DFT results

[r²SCAN+rVV10] 6-atom Ru nanocluster on the CH3-capped Si(111) surface, one CH3 per top Si atom, lowest-energy structure lying parallel to the surface (remark: may include a change of the surface itself; an atom lies within the surface; the lowest form lies wholly beneath the top layer; the flat form isn't level): minimum intra-cluster Ru-Ru bond length = 2.73 angstrom, d_min to surface Si = 2.32 angstrom, μ_spin(cluster), Hirshfeld = 0.0 Bohr magnetons, energy to detach the cluster from the support with its shape held frozen (positive if bound) = 27.34 eV